Computed values

the reaction C2H6* → 2 CH3* on Mo(321) by optB88-vdW//rev-vdW-DF2 (remark: not checked against measurements) => energy of reaction with all species adsorbed separately -1.01 eV
MgAl₂O₄ in non-crystalline form, reaction Al-O + H2O → Al-OH + H-O of one molecule with one Al-O bond, one typical bond, r = 1.78 Å, θ(Al–O–Al) = 112°/117° to it, nearest neighbors of attacked Al: 4 O, of leaving O: 3 Al by r2SCAN+rVV10 (remark: this method missed its lab check on reaction energies; a learned potential made the glass; other bonds change too; the search is unsure in glasses with a metal; the attacked bond doesn't fully break) => energy of the product minus that of the free molecule plus the empty glass 0.77 eV
the reaction MoHCp2* → MoH(Cp)* + (Cp)* on Si-terminated tetragonal MoSi2(112) by optB88-vdW//rev-vdW-DF2 (remark: this method puts whole depositions too far uphill; the surface itself rearranges) => energy of reaction with all species adsorbed separately -1.36 eV
reaction cyclo[C(CF3)CHC(CF3)OSiO]* → SiOC(CF3)(CHC(CF3)(O))* on Rh(211) by r2SCAN+rVV10//rev-vdW-DF2 (remark: not checked against measurements; the slab's lower magnetic state isn't used) => energy of reaction with all species adsorbed separately 0.04 eV
RuO₄* → RuO₃* + O* on Ru(0001) precovered with 9.8 O/nm², lateral cell area: 1.02 nm² by r2SCAN+rVV10//rev-vdW-DF2 (remark: this method puts whole depositions too far uphill) => energy of reaction with all species adsorbed separately -1.12 eV
hydroxylated monoclinic HfO₂(-111) surface with terminal and bridging OH densities of 2.3 and 2.3 nm⁻², respectively, reaction O-H* + MoCl5 → O-MoCl4* + HCl (first ligand exchange), lateral cell area of 1.31 nm² by HSE06-D3(BJ)//r2SCAN+rVV10 (remark: not checked against measurements; other bonds change too) => energy of the separated products relative to the separated reactants -1.72 eV
the reaction Hf(NH)I3* → Hf(HI)NI2* on Hf/N-terminated HfN(100) by optB88-vdW//rev-vdW-DF2 (remark: this method puts whole depositions too far uphill; the program warned about an electronic state) => energy of reaction with all species adsorbed separately 3.04 eV
clean TiN(100), reaction Si(nPr)(OMe)3 → Si(nPr)(OMe)2* + OMe* (Si(nPr)(OMe)3 = trimethoxy(propyl)silane), slab cell with a surface area of 1.16 nm² by r2SCAN+rVV10 (remark: not checked against measurements) => reaction energy before product desorption, relative to the separated reactants -1.97 eV
Al(111) with 0.9 H per nm² on its terrace, etch step *AlH + *H → AlH2(g) (the Al is an adatom, and takes H from the terrace), 1.10 nm² cell by rev-vdW-DF2//r2SCAN+rVV10 (remark: not checked against measurements; the initial surface has a lower form; the open-shell product is less sure) => ΔE_rxn including desorption of the products 1.79 eV
La₂Si₂O₇ in non-crystalline form, reaction La-O + H2O → La-OH + H-O of one molecule with one La-O bond, minimum encountered when sampling such bonds by PBE0-D3(BJ) on r2SCAN+rVV10 geometries (remark: the same calculation in r2SCAN+rVV10 missed its lab check on reaction energies; a learned potential made the glass; the search is unsure in glasses with a metal; the attacked bond doesn't fully break) => energy of the product minus that of the free molecule plus the empty glass -1.79 eV
CO* → C* + O* on the Al-terminated (100) surface of RuAl by RPBE//rev-vdW-DF2 (remark: not checked against measurements) => energy of reaction with all species adsorbed separately -0.27 eV
dissociation of H from adsorbed AlH₃(N(CH₃)₃), leaving AlH₂(N(CH₃)₃)* with H* also adsorbed, on the Al/Ir-terminated (110) facet of IrAl by r2SCAN+rVV10//rev-vdW-DF2 (remark: this method puts whole depositions too far uphill; a bond is so stretched that an adsorbate may be little more than its pieces) => energy of reaction with all species adsorbed separately -0.12 eV
bare NiO(100), etch step *Ni + *OH + HCl(g) → *Ni-Cl + H2O(g) (HCl turning OH into H2O; once the site has reacted with 1 HCl), 1.38 nm² cell by RPBE//r2SCAN+rVV10 (remark: not checked against measurements; no Hubbard U; other bonds change too) => reaction energy from the separated reactants to the separated products, at the best site found -0.39 eV
reaction SiClN(CH3)2* → SiN(CH3)2* + Cl* on Si-terminated ZrSi2(021) (axes c < a < b) by RPBE//rev-vdW-DF2 (remark: not checked against measurements) => energy of reaction with all species adsorbed separately -1.02 eV
Pt(111) with 3.7 Cl per nm² on its terrace, etch step *PtCl + *Cl → PtCl2(g) (the Pt is an adatom, and takes Cl from the terrace), 1.07 nm² cell by RPBE//r2SCAN+rVV10 (remark: not checked against measurements; its electronic state is in doubt) => surface reaction energy before product desorption -0.09 eV, ΔE_r to the lowest-energy adsorbed product found -0.47 eV
reaction Mo((CH3)3CN)2(N(CH3)2)N* → Mo((CH3)3CN)2N* + N(CH3)2* on Mo/N-terminated β-Mo2N(001) by RPBE//rev-vdW-DF2 (remark: this method puts whole depositions too far uphill; the program warned about an electronic state) => energy of reaction with all species adsorbed separately 0.13 eV